First-principles data

| crystal | theory | remark | result |
|---|---|---|---|
| BaMg2Sb2(10-11) deposited on Ba3V2O8(01-12) | r²SCAN+rVV10 with HSE06 band edges | - | Ev(BaMg2Sb2) - Ev(Ba3V2O8) 3.80 eV; Ec(BaMg2Sb2) - Ec(Ba3V2O8) -0.374 eV |
| CaS(100) deposited on BaWO4(001) | r²SCAN+rVV10 with HSE06 band edges | - | Ev(CaS) - Ev(BaWO4) 2.74 eV; Ec(CaS) - Ec(BaWO4) -0.0826 eV |
| cubic CuI(110) deposited on CuInSe2(110) | r²SCAN+rVV10 with HSE06 band edges | - | Ev(CuI) - Ev(CuInSe2) -0.0325 eV; Ec(CuI) - Ec(CuInSe2) 1.78 eV |
| La2Zr2O7(110) deposited on SiC(110) (F-43m) | r²SCAN+rVV10 with HSE06 band edges | - | Ev(La2Zr2O7) - Ev(SiC) -1.39 eV; Ec(La2Zr2O7) - Ec(SiC) 1.93 eV |
| BaSrTi2O6(110) [perovskite (100)] deposited on tetragonal BaTiO3(100) | r²SCAN+rVV10 with HSE06 band edges | - | Ev(BaSrTi2O6) - Ev(BaTiO3) -0.0865 eV; Ec(BaSrTi2O6) - Ec(BaTiO3) -0.0656 eV |
| Fm-3m SrF2(111) on P-3m1 SrZn2P2(0001) | r²SCAN+rVV10 with HSE06 band edges | - | Ev(SrF2) - Ev(SrZn2P2) -5.84 eV; Ec(SrF2) - Ec(SrZn2P2) 1.78 eV |
| NaCl(100) deposited on cubic CuI(110), coincidence cell 2 | r²SCAN+rVV10 with HSE06 band edges | - | Ev(NaCl) - Ev(CuI) -2.61 eV; Ec(NaCl) - Ec(CuI) 1.52 eV |
| SrSe(100) deposited on BaCeO3(010) | r²SCAN+rVV10 with HSE06 band edges | - | Ev(SrSe) - Ev(BaCeO3) 1.66 eV; Ec(SrSe) - Ec(BaCeO3) 0.703 eV |
| F-43m ZnS(111)A on P-3m1 AgScSe2(10-10) | r²SCAN+rVV10 with HSE06 band edges | - | Ev(ZnS) - Ev(AgScSe2) -1.75 eV; Ec(ZnS) - Ec(AgScSe2) 0.299 eV |
| NaCl(100) deposited on TiO2(100) (P4_2/mnm), coincidence cell 3 | r²SCAN+rVV10 with HSE06 band edges | - | Ev(NaCl) - Ev(TiO2) 0.310 eV; Ec(NaCl) - Ec(TiO2) 3.62 eV |
| ZnTe(110) deposited on RuSb2(010) | r²SCAN+rVV10 with HSE06 band edges | - | Ev(ZnTe) - Ev(RuSb2) -0.000258 eV; Ec(ZnTe) - Ec(RuSb2) 1.51 eV |
| MgF2(100) deposited on cubic ZrO2(111) | r²SCAN+rVV10 with HSE06 band edges | - | Ev(MgF2) - Ev(ZrO2) -3.20 eV; Ec(MgF2) - Ec(ZrO2) 1.43 eV |
| SrSe(100) deposited on ZrCoBi(110), coincidence cell 2 | r²SCAN+rVV10 with HSE06 band edges | - | Ev(SrSe) - Ev(ZrCoBi) -1.81 eV; Ec(SrSe) - Ec(ZrCoBi) -0.170 eV |
| CsBr(110) deposited on Cs2O(0001) | r²SCAN+rVV10 with HSE06 band edges | - | Ev(CsBr) - Ev(Cs2O) -3.89 eV; Ec(CsBr) - Ec(Cs2O) -0.589 eV |
| Nd2O3(0001) deposited on PbTe(100) | r²SCAN+rVV10 with HSE06 band edges | 4f levels left out | Ev(Nd2O3) - Ev(PbTe) -2.41 eV; Ec(Nd2O3) - Ec(PbTe) 2.48 eV |
| NaF(100) deposited on KF(100) | r²SCAN+rVV10 with HSE06 band edges | - | Ev(NaF) - Ev(KF) -0.210 eV; Ec(NaF) - Ec(KF) 0.226 eV |